DFT results

Within HSE06, Ni substituting for Cd in CdSiP2 [I-42d] (1 in 10) is found to have a calculated gap between the highest occupied and lowest unoccupied levels of 1.119 eV.

Within rev-vdW-DF2, Ti₃HfSe₈ [P3̄m1, No. 164] is found to have an enthalpy of formation of -1.19 eV/atom.

Within LDA, Va(As)⁰ (site 3 of 4) in As₈Te₃ [C2/m, No. 12] (33-atom cell, Te-rich) (remark: doubtful: it includes the strain energy of another functional's geometry) is found to have a formation energy of 0.49 eV.

Within LDA, Ca2Pd3Ga [R-3m] (remark: doubtful: it includes the strain energy of another functional's geometry) is found to have an enthalpy of formation of -0.84 eV/atom.

A sheet of GaSF was studied in AM05 (remark: doubtful), where its VBM depth below vacuum equals 6.81 eV.

Al₂Ag₂SSe₃ [C2, No. 5] was studied in PBEsol, where its conduction-band effective mass equals 0.15 m_e.

Within rev-vdW-DF2, TlKSe₂ [I4/mcm, No. 140] is found to have a calculated widest gap in the density of states around E_F of 1.095 eV and a calculated gap between the highest occupied and lowest unoccupied levels of 1.095 eV.

Al4BN4P [Cm] was studied in PET-OMat-S (machine-learned potential), where its enthalpy of formation equals -0.89 eV/atom.

CaSrSCl₂ [P2/m, No. 10] was studied in r²SCAN+D4, where its atomic volume equals 28.0 Å³/atom.

Within r²SCAN+D3(BJ), the Sn₂Ir₂Ba(010) surface [Fddd, No. 70] (8.6 Å film) is found to have a surface energy γ of 1.26 J/m^2.

Mg₂B [P3̄m1, No. 164] was studied in HSE06, where its near-Fermi-level density of states (DOS, window half-width ≈ 0.4 eV) equals 0.253 states/eV per atom.

Va(Ti)⁰ (8-fold site) in Co₅Ti₃B₂ [P4/mbm, No. 127] (40-atom cell, from the pure elements) was studied in MACE-MPA-0 (machine-learned potential), where its formation energy equals 2.88 eV.

Mg2Mo3O8 [P63mc] was studied in r²SCAN+rVV10 (remark: doubtful: it includes the strain energy of another functional's geometry), where its enthalpy of formation equals -2.46 eV/atom.

Ga(In)⁰ (site 1 of 4) in GaIn₄BAs₆ [P1, No. 1] (36-atom cell, from the pure elements) was studied in LDA (remark: doubtful: it includes the strain energy of another functional's geometry), where its formation energy equals -0.27 eV.

Within PET-OMat-S (machine-learned potential), PtCo₄ [I4/m, No. 87] is found to have an atomic volume of 11.9 Å³/atom.

Within r²SCAN, Au(Cu) in CuNi₃CaB [P6/mmm, No. 191] (1 in 6) is found to have a ΔE_sub of -0.59 eV.